Computed values

Q: What does HSE06 on r²SCAN geometries give for an O atom (bonded to 3 Ga; 2.66 Å from the defect) at an O vacancy holding one H (charge -1; as H on metal; the missing O was bonded to 3 Ga; nearest metals Ga at 1.9 Å, Ga at 2.0 Å, Ga at 2.2 Å, Ga at 3.0 Å and Ga at 3.2 Å) in amorphous Ga2O3 (remark: such values missed their lab check; a learned potential made the glass; metals trap two of the electrons)?
A: The quadrupole coupling C_Q of ¹⁷O is 6.55 MHz.

Q: What does harmonic transition-state theory on rev-vdW-DF2 give for the decomposition Mo((CH$_{3}$)$_{3}$CN)2(N(CH$_{3}$)$_{2}$)2(a) → Mo((CH$_{3}$)$_{3}$CN)2(N(CH$_{3}$)$_{2}$)(a) + N(CH$_{3}$)$_{2}$(a) on pre-covered Mo(110), 4.6 CO nm⁻² (slab cell with a surface area of 1.75 nm²) (remark: this method missed its lab check on clean surfaces' barriers; any barrier to entering the layer is left out; may be too fast, as any rise to the separated fragments isn't counted)?
A: The log10 of the reaction probability per collision from the gas (300 °C, if the layer doesn't block it) is 0.0.

Task: estimate the PBEsol result for S diffusion along the coincidence interface of Ir(111) with N-terminated wurtzite AlN(000-1) (near-coincidence 4:3 cell, rotated through 30°, AlN layer under 1% and 1% in-plane strain) (remark: the same calculation in r2SCAN missed its lab check; an idealized interface).
Answer: segregation energy from its most stable site in bulk Ir (negative if bound) -2.61 eV

Task: estimate the r²SCAN on r²SCAN+rVV10 geometries result for a surface Co atom (bonded to 9 Co, and to Cl and Ge of the adsorbate; 0.1 Å above the adsorbate-free surface's top heavy atom; one of 2 alike) beside reacted GeCl4 (split into Ge (on Co) and 4 × Cl (on Co)) on bare Co(0001) (coverage 1.19 per nm²) (remark: other products may be lower).
Answer: Bader charge of Co (ground state) 0.12 e, Bader charge of Co (with the core hole, counting its charge) 0.01 e, local spin moment of Co (ground state) 1.81 μB, local spin moment of Co (with the core hole) 0.47 μB and range of the initial-state Co 2p3/2 shifts over the like atoms (highest less lowest) 0.06 eV

Task: estimate the HSE06 on r²SCAN geometries (VASP) result for substitutional Hf on the Si site at the I3 (T2) (0001) stacking fault in Si (space group P6$_{3}$/mmc) (q = 0) (remark: not checked against measurements; a lower structure may be missing).
Answer: segregation energy (on the site nearest the fault plane, negative if bound) 0.236 eV and segregation energy (on the lowest site near the fault, negative if bound) -0.025 eV

Task: estimate the ωB97M-V/SMD//B3LYP-D4 with no outer waters result for the [Nb(O$_{2}$)$_{3}$(H$_{2}$O)$_{2}$]⁻ anion in water (roughly dodecahedral, singlet, ligand bound by 6 O; ligand, in any protonation state: peroxide).
Answer: HOMO energy -8.861 eV, LUMO energy (may be a diffuse state) 0.792 eV, continuum solvation energy -388.6 kJ/mol and dipole moment (about the center of mass) 13.28 D

Q: What does RPBE//rev-vdW-DF2 give for the reaction SiH2Cl* → SiHCl* + H* on Si/Ti-terminated C54-TiSi2(131) (axes a < b < c)?
A: The activation barrier from the adsorbed reactant is 0.35 eV.

Q: What does HSE06 give for an oxygen vacancy near the a-SiO$_{2}$/β-Ga$_{2}$O$_{3}$($\bar{2}$01) interface (2.9 Å into the β-Ga$_{2}$O$_{3}$ layer from interface 1, site with 4 gallium neighbours) (remark: one site in one model; a metastable level; this method missed its lab check)?
A: The transition level above valence band of β-Ga2O3 (+1/0) is 2.52 eV, the transition level below conduction band of β-Ga2O3 (+1/0) is 1.68 eV, the transition level above valence band of amorphous SiO2 (+1/0) is 3.36 eV and the transition level below conduction band of amorphous SiO2 (+1/0) is 4.11 eV.

Task: estimate the HSE06 result for the (V$_\text{O}$ + Mg$_\text{Hf}$) complex in m-HfO$_{2}$ (O site type: 3 × Hf at mean 2.08 Å, spin polarization 0 μB at q = +2 and 1 μB at q = +1) (remark: one charge is never the lowest (negative U); the host also self-traps holes; such energies were too low in their lab check).
Answer: vertical photoionization energy (hole release from charge +2) 5.21 eV

Task: estimate the HSE06 on r²SCAN geometries result for an In atom (bonded to 6 O; 3.82 Å from the defect) (the higher in coupling of 2 such) at an O vacancy (charge 0; the missing O was bonded to 3 In; nearest metals In at 2.3 Å, In at 2.3 Å, In at 2.4 Å, In at 2.8 Å and In at 3.2 Å) in In-Zn-O in the amorphous phase (In:Zn at. ratio 5:1) (remark: such values missed their lab check, which had only other elements; a learned potential made the glass; the sign means little, as η is near 1).
Answer: quadrupole coupling C_Q of ¹¹⁵In -174 MHz

Q: What does rev-vdW-DF2//r²SCAN+rVV10 give for the reaction O-Ru(C5H5)* + H2O → O-Ru(OH)* + CpH (co-reactant's ligand exchange; following O-H* + RuCp2 → O-Ru(C5H5)* + CpH; the grafted Ru is bonded to one O and one OH of the surface) on α-cristobalite SiO2(101) with 4.9 single silanols per nm² (1.63 nm² cell) (remark: r2SCAN+rVV10 missed its lab check on barriers; a lower path may exist; a spin crossing wasn't calculated; the product has a lower form)?
A: The reverse barrier (from an intermediate) is 0.46 eV.

Task: estimate the LAK on r²SCAN geometries result for an O atom (bonded to 4 In; 2.87 Å from the defect) at interstitial H (charge -1; as H on metal; nearest metals In at 1.7 Å, In at 2.1 Å, In at 2.9 Å, Ga at 3.0 Å and In at 3.6 Å) in In-Ga-O in the amorphous phase (In:Ga at. ratio 3:1) (remark: such values missed their lab check; a learned potential made the glass; usually not the lowest form at this charge; includes a lasting rearrangement of the glass; the sign means little, as η is near 1).
Answer: quadrupole coupling C_Q of ¹⁷O -1.62 MHz

Q: What does HSE06 on r²SCAN geometries give for an O atom (bonded to 4 Zn; 2.97 Å from the defect) at an O vacancy with one H 2.2 Å away (charge -1; as H on metal; the missing O was bonded to 1 In and 3 Zn; the metals nearest to the vacant site are Zn at 1.6 Å, In at 1.9 Å, Zn at 2.1 Å, Zn at 2.2 Å and Zn at 3.2 Å) in In-Zn-O in the amorphous phase (In:Zn at. ratio 1:3) (remark: such values missed their lab check; a learned potential made the glass; the structure isn't a minimum in HSE06; it may ionize in a larger cell; metals trap two of the electrons, and in HSE06 such forms are almost never as stable as charge +1; the sign means little, as η is near 1)?
A: The quadrupole coupling C_Q of ¹⁷O is 1.86 MHz.

Q: What does ωB97M-V//ωB97X-D3(BJ) give for the gas-phase dissociation Ni(CO)3(CNMe)⁻ (in loosely held pieces) → Ni(CO)3 + CNMe⁻ (as loosely held pieces) (CNMe: methyl isocyanide) (remark: not checked against measurements; the double hybrid and the other functionals disagree)?
A: The dissociation energy at 0 K is 1.53 eV.

Task: estimate the TASK on r²SCAN+rVV10 geometries result for 2H-MoTe$_{2}$ (P63/mmc) substitutionally doped with vanadium to 5.4×10²⁰ cm⁻³ (4.17% of the molybdenum sites) (layered crystal in bulk form, neutral dopant superlattice, r2SCAN+rVV10 cell parameters of the undoped host, SOC excluded) (remark: the same calculation in HSE06 missed its lab check; the sampled k-points may miss some valleys).
Answer: rise of the absorption edge 0.024 eV

Q: What does r²SCAN give for interstitial S in VSi2 (space group P6222) (under 1 bar each of H2S and H2, if no compound forms) (remark: not checked against measurements)?
A: The log10 of the solubility in S atoms per host atom (100 °C) is -78.2, the log10 of the solubility in S atoms per host atom (400 °C) is -44.8 and the log10 of the solubility in S atoms per host atom (800 °C) is -29.1.